Mg4La2PtAg in Amm2; PET-OMat-S (machine-learned potential); enthalpy of formation -0.47 eV/atom
Y5GeTe4 in I4/m; OFR2 (remark: doubtful: it includes the strain energy of another functional's geometry); enthalpy of formation -1.44 eV/atom
In4HgTe3 in P2/c; PET-OMAD-S (machine-learned potential); enthalpy of formation -0.22 eV/atom
NbWMoSe6 in Cm; rVV10; enthalpy of formation -0.61 eV/atom